Crystal & Symmetry & Functional & Conduction-band effective mass along b [m0] & me* at 8° from c [m0] & me* (8° from a*) [m0] \\
\hline
Cs2MgS4Zn2 & C2/m & r²SCAN+rVV10 & 0.36 & 0.66 & 0.74 \\